Calculated properties

crystal, symmetry, method, remark, result
RaCaScSbO6, F-43m, HSE, -, unit-cell parameter a 8.155 angstrom; mass per unit volume 6.476 g/cc; avg. NN distance r_NN 2.174 angstrom
MnAu5, Amm2, GGA-PBEsol, not the ground state, unit-cell parameter a 4.706 angstrom; lattice parameter b 2.919 angstrom; unit-cell edge length c 14.54 angstrom; mass per unit volume 17.29 g/cc; avg. NN distance r_NN 2.788 angstrom